Calculations on a fluorine–vacancy defect pair (F_O–V_O) in m-ZrO2 (charge 0, spin 1/2, on the O site with 4 Zr at a mean 2.21 Å and the O site with 3 Zr at a mean 2.09 Å, about C1 symmetry, nucleus: Zr with 5 O at 2.11 to 2.23 Å and 1 F at 2.23 Å, with the most spin) with r2SCAN on HSE06 geometries (remark: hardly checked against measurements for such a metal; the orbital term is left out, and may be large; the isotropic part lacks core polarization; in a test radical the isotropic part was over 25% off the all-electron value) yield an axial ⁹¹Zr hyperfine coupling b (A∥ = a + 2b) of -9.88 MHz.